Relaxed structures from a DFT study of the etch step CH3Cl(g) → CH3 (on 1 Ir) + Cl (on 3 Ir) (CH3Cl breaking its C-Cl bond) on bare Ir(111)

They can include metastable forms and reference structures, such as a clean host or a free molecule. Learned potentials proposed many of the starting structures, and made any amorphous part.

A slab (CClH3Ir64), relaxed in r2SCAN+rVV10 with the first 32 atoms held:
69
Lattice="10.8437 0 0 -5.4218 9.3909 0 0 0 22.5" pbc="T T F"
Ir 0 1.565 6
Ir 2.711 1.565 6
Ir 5.422 1.565 6
Ir 8.133 1.565 6
Ir -1.355 3.913 6
Ir 1.355 3.913 6
Ir 4.066 3.913 6
Ir 6.777 3.913 6
Ir -2.711 6.261 6
Ir 0 6.261 6
Ir 2.711 6.261 6
Ir 5.422 6.261 6
Ir -4.066 8.608 6
Ir -1.355 8.608 6
Ir 1.355 8.608 6
Ir 4.066 8.608 6
Ir 1.355 0.783 8.213
Ir 4.066 0.783 8.213
Ir 6.777 0.783 8.213
Ir 9.488 0.783 8.213
Ir 0 3.13 8.213
Ir 2.711 3.13 8.213
Ir 5.422 3.13 8.213
Ir 8.133 3.13 8.213
Ir -1.356 5.478 8.213
Ir 1.355 5.478 8.213
Ir 4.066 5.478 8.213
Ir 6.777 5.478 8.213
Ir -2.711 7.826 8.213
Ir 0 7.826 8.213
Ir 2.711 7.826 8.213
Ir 5.422 7.826 8.213
Ir 2.708 0.001 10.387
Ir 5.419 -0.001 10.39
Ir 8.13 0.001 10.387
Ir 10.841 0.002 10.39
Ir 1.352 2.348 10.388
Ir 4.064 2.349 10.391
Ir 6.774 2.349 10.391
Ir 9.486 2.349 10.388
Ir -2.711 4.699 10.392
Ir -0.002 4.701 10.408
Ir 2.706 4.698 10.392
Ir 5.419 4.697 10.391
Ir -4.068 7.045 10.388
Ir -1.35 7.039 10.413
Ir 1.345 7.039 10.414
Ir 4.063 7.045 10.388
Ir 0.001 1.564 12.568
Ir 2.711 1.565 12.567
Ir 5.422 1.567 12.57
Ir 8.134 1.565 12.567
Ir -1.367 3.897 12.564
Ir 1.368 3.898 12.564
Ir 4.069 3.912 12.569
Ir 6.777 3.912 12.569
Ir -2.73 6.258 12.563
Ir 0.001 6.265 12.645
Ir 2.732 6.258 12.564
Ir 5.423 6.262 12.567
Ir -4.067 8.609 12.569
Ir -1.365 8.626 12.561
Ir 1.365 8.627 12.562
Ir 4.068 8.61 12.568
Cl 0 6.117 15.115
H -0.933 8.261 15.466
H 0.863 8.289 15.471
C -0.028 7.773 15.823
H -0.029 7.638 16.902

A slab (CClH3Ir64), relaxed in r2SCAN+rVV10 with the first 32 atoms held:
69
Lattice="10.8437 0 0 -5.4218 9.3909 0 0 0 22.5" pbc="T T F"
Ir 0 1.565 6
Ir 2.711 1.565 6
Ir 5.422 1.565 6
Ir 8.133 1.565 6
Ir -1.355 3.913 6
Ir 1.355 3.913 6
Ir 4.066 3.913 6
Ir 6.777 3.913 6
Ir -2.711 6.261 6
Ir 0 6.261 6
Ir 2.711 6.261 6
Ir 5.422 6.261 6
Ir -4.066 8.608 6
Ir -1.355 8.608 6
Ir 1.355 8.608 6
Ir 4.066 8.608 6
Ir 1.355 0.783 8.213
Ir 4.066 0.783 8.213
Ir 6.777 0.783 8.213
Ir 9.488 0.783 8.213
Ir 0 3.13 8.213
Ir 2.711 3.13 8.213
Ir 5.422 3.13 8.213
Ir 8.133 3.13 8.213
Ir -1.356 5.478 8.213
Ir 1.355 5.478 8.213
Ir 4.066 5.478 8.213
Ir 6.777 5.478 8.213
Ir -2.711 7.826 8.213
Ir 0 7.826 8.213
Ir 2.711 7.826 8.213
Ir 5.422 7.826 8.213
Ir 2.708 0.001 10.386
Ir 8.13 0.001 10.388
Ir 10.84 0.002 10.389
Ir 1.353 2.349 10.387
Ir 4.064 2.349 10.391
Ir 6.775 2.35 10.392
Ir 9.486 2.349 10.389
Ir -2.71 4.698 10.391
Ir -0.002 4.702 10.411
Ir 2.706 4.698 10.392
Ir 5.42 4.696 10.391
Ir -4.069 7.046 10.387
Ir -1.35 7.039 10.413
Ir 1.346 7.041 10.413
Ir 4.063 7.044 10.388
Ir -0.002 9.389 10.392
Ir 0.001 1.564 12.568
Ir 2.71 1.565 12.566
Ir 5.422 1.567 12.571
Ir 8.134 1.564 12.568
Ir -1.369 3.897 12.564
Ir 1.368 3.897 12.564
Ir 4.069 3.912 12.57
Ir 6.777 3.912 12.57
Ir -2.731 6.257 12.563
Ir -0.001 6.263 12.643
Ir 2.732 6.258 12.563
Ir 5.423 6.261 12.568
Ir -4.066 8.609 12.568
Ir -1.363 8.626 12.562
Ir 1.364 8.628 12.563
Ir 4.068 8.609 12.568
Cl 0.131 6.168 15.109
H -0.847 8.3 15.399
H -2.046 6.974 15.576
C -1.049 7.323 15.833
H -0.865 7.302 16.904
